* monoclinic Ba2Sc2O5 (Cm), F atom occupying an O lattice site (4-fold site), 1 in 20: r2SCAN (remark: doubtful: the cell, or its vacuum, may be too small for this result) substitution energy E_sub 0.43 eV
* Nb3Bi (Pm-3n), Sb substituting for Bi, 1 in 8: BEEF-vdW (remark: doubtful: it includes the strain energy of another functional's geometry) substitution energy E_sub -1.31 eV
* orthorhombic CuCoGaO4 (Imma), Rh atom occupying a Co lattice site, 1 in 4: PBEsol (remark: not the ground state) substitution energy E_sub 2.05 eV
* HfGe4SiN8 (R3m), C substituting for N (next to 1 Si), 1 in 32: PBEsol substitution energy E_sub 3.38 eV
* orthorhombic Ag3PS4 (silver thiophosphate) (Pmn21), Se atom occupying an Ag lattice site (site 1 of 2), 1 in 12: HSE06 (remark: doubtful: it includes the strain energy of another functional's geometry) substitution energy E_sub 1.69 eV
* monoclinic Pd3Ni (C2/m), Fe atom occupying a Ni lattice site, 1 in 8: PBEsol substitution energy E_sub -0.58 eV
* orthorhombic Tl2Pd3Se4 (Fmmm), Mg atom occupying a Tl lattice site, 1 in 8: PET-OMat-S (machine-learned potential) (remark: doubtful: it relaxed to a cell whose proportions differ from the given one's by over 8%) substitution energy E_sub 0.04 eV
* orthorhombic CrPd6Zn (Pmmm), Ni atom occupying a Zn lattice site, 1 in 4: SevenNet-0 (machine-learned potential) substitution energy E_sub 1.58 eV
* tetragonal Sc2Rh5CuB2 (P4/mbm), Ga atom occupying a B lattice site, 1 in 8: MS-B86bl (remark: doubtful: it includes the strain energy of another functional's geometry) substitution energy E_sub 1.07 eV
* monoclinic Sr8RhAu2 (C2/m), Pt atom occupying an Au lattice site, 1 in 6: r2SCAN+SOC (remark: doubtful: it includes the strain energy of another functional's geometry) substitution energy E_sub -0.19 eV
* rock-salt TaC (Fm-3m), Bi substituting for Ta, 1 in 27: PBEsol substitution energy E_sub 7.36 eV
* monoclinic LaAuS2 (Pc), Te atom occupying a S lattice site (next to 2 Au), 1 in 16: r2SCAN substitution energy E_sub 0.90 eV
* Y4N3 (Pm-3m), C substituting for N, 1 in 24: MACE-MPA-0 (machine-learned potential) substitution energy E_sub 2.80 eV
* half-Heusler HfRhAs, Sc atom occupying a Hf lattice site, 1 in 8: MACE-MPA-0 (machine-learned potential) substitution energy E_sub -0.30 eV
* monoclinic ordered Sr0.5Ca0.5PbTe2 (P2/m), Al atom occupying a Pb lattice site (site 1 of 2), 1 in 8: HSE06 substitution energy E_sub 1.44 eV
* tetragonal Pt2CuAl (P4/mmm), Sc atom occupying a Pt lattice site, 1 in 16: HSE06 substitution energy E_sub 0.58 eV
* stannite Cu2ZnGeTe4, Ag atom occupying a Cu lattice site, 1 in 8: HSE06 (remark: doubtful: it includes the strain energy of another functional's geometry) substitution energy E_sub 0.28 eV
* hexagonal La5CuBi3 (P63/mcm), Pd atom occupying a Cu lattice site, 1 in 4: r2SCAN+rVV10 substitution energy E_sub -1.43 eV
* tetragonal Sr2CaInN (P4/mmm), La atom occupying a Sr lattice site, 1 in 16: HSE06 (remark: doubtful: it includes the strain energy of another functional's geometry) substitution energy E_sub -1.49 eV
* BeCd4Te5 (I-4), Zn substituting for Cd, 1 in 12: r2SCAN+rVV10 (remark: doubtful: it includes the strain energy of another functional's geometry) substitution energy E_sub 0.01 eV
* monoclinic In3AlN3As (Pm), C atom occupying an As lattice site, 1 in 4: PBEsol substitution energy E_sub 0.53 eV
* orthorhombic ScRhGe (Pnma), Y atom occupying a Sc lattice site, 1 in 8: HSE06 substitution energy E_sub 0.20 eV
* WOCl4 (I4), V substituting for W, 1 in 5: SCAN (remark: doubtful: it includes the strain energy of another functional's geometry) substitution energy E_sub 0.81 eV
* tetragonal SrMg4Ge3 (P4/mmm), Ca atom occupying a Sr lattice site, 1 in 4: PBEsol substitution energy E_sub 0.32 eV
* Pb5S2Te3 (C2/m), Bi substituting for Te (site 1 of 2), 1 in 9: WC (remark: doubtful: it includes the strain energy of another functional's geometry) substitution energy E_sub 1.59 eV
* rhombohedral ordered AlP0.5As0.5 (R3), Ge atom occupying an Al lattice site (site 3 of 4), 1 in 16: r2SCAN+rVV10 substitution energy E_sub 1.53 eV
* cubic Ni2Zn3Ge (Fd-3m), Pt atom occupying a Ni lattice site, 1 in 8: PBEsol substitution energy E_sub -0.11 eV
* monoclinic GeS2 (germanium disulfide) (Pc), Si atom occupying a Ge lattice site (site 5 of 6), 1 in 12: r2SCAN (remark: doubtful: it includes the strain energy of another functional's geometry) substitution energy E_sub -1.02 eV
* monoclinic ordered Zr0.5Ti0.5Te2 (P2/m), Ge atom occupying a Te lattice site (next to 1 Ti and 2 Zr), 1 in 16: HSE06+D3(BJ) (remark: doubtful: it includes the strain energy of another functional's geometry) substitution energy E_sub 2.42 eV
* tetragonal CuInSiTe4 (I-4), Pb atom occupying an In lattice site, 1 in 5: r2SCAN+SOC (remark: doubtful: it includes the strain energy of another functional's geometry) substitution energy E_sub 1.11 eV
* cubic Ta3Al2C (P4132), Na atom occupying an Al lattice site, 1 in 8: r2SCAN+rVV10+SOC (remark: doubtful: it includes the strain energy of another functional's geometry) substitution energy E_sub 3.32 eV
* trigonal ordered Ta1.75Nb0.25C (P3m1), N atom occupying a C lattice site (site 4 of 4), 1 in 16: SOGGA (remark: doubtful: it includes the strain energy of another functional's geometry) substitution energy E_sub -1.14 eV